First-principles data

Calculations on substitutional carbon on the nitrogen site (CN) (site 2 of 2) in In3NP2 (No. 6) (1 out of 4) with PBEsol yield a substitution energy of 2.23 eV.
In experiments on CdSe (F-43m), the band gap is 1.7 eV (sphalerite, 300 K, direct). With LDA, we obtain for zinc-blende CdSe a calculated widest gap near the Fermi level of 0.538 eV and a calculated gap between filled and empty levels of 0.538 eV.